Simulation summary

revPBE0 gives KS2Y [P-3m1, no. 164] (fixed KBiS2 cell) a theoretical smallest direct gap of 5.029 eV and a median energy of the optical transitions of 8.111 eV. DFT (PBEsol) predicts that AlAs2Ga3Sb2 [Fmm2, no. 42] has a bulk modulus of 59 GPa. DFT (PBEsol) predicts that Cs4H4TeSSe2 [Cm] has a volume of 33.0 Å³/atom. Measurements on In2O3 (Ia-3) find a formation enthalpy of -927.4 kJ/mol (298 K). r2SCAN meta-GGA predicts that bixbyite In2O3 [Ia-3, no. 206] has an energy of formation of -1.85 eV/atom. DFT (PBEsol) gives Al2MnV [F-43m, no. 216] a Poisson's ratio (Hill average) of 0.343, a longitudinal speed of sound in a polycrystal of 7.051 km/s, a transverse speed of sound in a polycrystal of 3.446 km/s and an elastic Debye temperature of 495.3 K. HSE06 hybrid DFT gives LaScSe2 [P4/mmm, no. 123] an elastic constant C13 of 23.75 GPa, an elastic constant C33 of 185.6 GPa, an elastic constant C44 of 11.15 GPa and a Poisson's ratio (Hill average) of 0.338. HISS+SOC gives CuPSiTi [P4/nmm, no. 129] a theoretical band gap of 0.00 eV. DFT (PBEsol) gives Mn2MoPt [P4/mmm, no. 123] (fixed CrMn2Pt cell) a density of states within about 0.2 eV of the Fermi level of 0.771 states/eV per atom, a mean Fermi velocity of 4.120 10⁵ m/s, a spin polarisation near the Fermi level of -19.63 % and a largest spin moment on one atom of 1.003 μB. DFT (PBEsol) predicts that AsGeHf4N2 [P-6m2, no. 187] (fixed Hf4AuGeN2 cell) has a density of states within about 0.2 eV of the Fermi level of 0.366 states/eV per atom. r2SCAN meta-GGA gives Pt4Ta3V [I4/mmm, no. 139] an energy of formation of -0.66 eV/atom. PBEsol+SOC gives Ir3RuSr8 [Pm-3m, no. 221] a density of states within about 0.4 eV of the Fermi level of 0.755 states/eV per atom. DFT (PBEsol) predicts that Fe3RuSi4 [Im-3m, no. 229] has a bulk modulus of 260 GPa.